According to HSE12, a (112̄0) slab of VScB₄ (space group P6/mmm, #191) (slab thickness = 7.6 Å) has a work function of 4.51 eV.
At the MS-B86bl level, the (110) surface of Ru2AlSi (space group P4/mmm) (4.1 Å film) shows a work function of 4.59 eV.
According to hybrid DFT (HSE06), a (001) slab of IrMgGe (space group P4/nmm, #129) (slab thickness = 12.3 Å) has a work function of 3.32 eV.
According to HSE12, a (101) slab of Sn₄Au₅ (space group I4/m, #87) (slab thickness = 11.3 Å) has a work function of 4.46 eV.
At the DFT-PBEsol level, a (112̄0) slab of Cu₂NiCo₄ (space group R3̄m, #166) (slab thickness = 4.9 Å) shows a work function of 4.53 eV.
At the DFT-PBEsol level, a (010) slab of Al₄CuPdY₂ (space group Amm2, #38) (slab thickness = 6.4 Å) shows a work function of 4.05 eV.
At the SG4 level, a (101̄0) slab of RuB (space group P6₃/mmc, #194) (slab thickness = 7.4 Å) shows a work function of 5.01 eV.
At the vdW-DF3-opt1 level, a (100) slab of MoTa (space group P4/nmm, #129) (slab thickness = 9.6 Å) shows a work function of 4.13 eV.
At the MS-B86bl level, a (101) slab of BiSc₂O₂ (space group I4/mmm, #139) (slab thickness = 3.5 Å) shows a work function of 3.55 eV.
According to hybrid DFT (HSE06), a (112̄0) slab of Al₃Ag₅ (space group R3m, #160) (slab thickness = 7.3 Å) has a work function of 4.23 eV.
At the DFT (r2SCAN) level, a (001) slab of Zn₂YGe₂ (space group Cmcm, #63) (slab thickness = 4.0 Å) (remark: doubtful) shows a work function of 4.35 eV.
According to DFT-PBEsol, a (010) thin film of Zn₂AuPd₆ (~11 Å thick ({001} of the parent tetragonal lattice), outermost Pd replaced by Pt) has a work function of 5.70 eV.
At the DFT-PBEsol level, a (100) slab of Mn₂PuSi₂ (space group I4/mmm, #139) (slab thickness = 5.7 Å) (remark: doubtful) shows a work function of 3.69 eV.
At the DFT-PBEsol level, a (112̄0) slab of Sn₂Zr₄CN (space group P3̄m1, #164) (slab thickness = 6.6 Å) shows a work function of 3.47 eV.
According to DFT-PBEsol, a (100) slab of Ag₂TeI₄ (space group I4/m, #87) (slab thickness = 4.0 Å) (remark: doubtful) has a work function of 5.55 eV.
At the DFT-PBEsol level, a (010) slab of GaIn₂Mg₃ (space group Cmmm, #65) (slab thickness = 13.6 Å) shows a work function of 3.88 eV.